{"formula": "Ca₂Ni₃F₁₂", "sg": "R-3", "xc": "r2SCAN+U", "formation energy per atom [eV per atom]": -2.8}
{"formula": "HgSiO3", "sg": "Pnma", "xc": "DFT-r2SCAN", "formation energy per atom [eV per atom]": -1.9}
{"formula": "La₂AsO₂", "sg": "Fddd", "xc": "DFT-r2SCAN", "formation energy per atom [eV per atom]": -2.9}
{"formula": "Cs₂PSe₅", "sg": "P-1", "xc": "r2SCAN+rVV10", "formation energy per atom [eV per atom]": -0.8}
{"formula": "KScV3O5", "sg": "P2/m", "xc": "r2SCAN+U", "formation energy per atom [eV per atom]": -2.5}
{"formula": "Hf₃Ge₂O₁₀", "sg": "P-1", "xc": "DFT-PBE", "formation energy per atom [eV per atom]": -2.6}
{"formula": "Co₂Se₃S", "sg": "R-3", "xc": "DFT-r2SCAN", "formation energy per atom [eV per atom]": -0.3}
{"formula": "Ta2Se", "sg": "P4/nmm", "xc": "vdW-DF-cx", "formation energy per atom [eV per atom]": -0.5}
{"formula": "MoMnB2", "sg": "I41md", "xc": "DFT-r2SCAN", "formation energy per atom [eV per atom]": -0.5}
{"formula": "At₂ICl", "sg": "Pm", "xc": "r2SCAN+rVV10", "formation energy per atom [eV per atom]": -0.1}
{"formula": "Cs₂LiBi", "sg": "Cmcm", "xc": "r2SCAN+rVV10", "formation energy per atom [eV per atom]": -0.6}
{"formula": "PaZrAs₂", "sg": "R-3m", "xc": "DFT-r2SCAN", "formation energy per atom [eV per atom]": -1.3}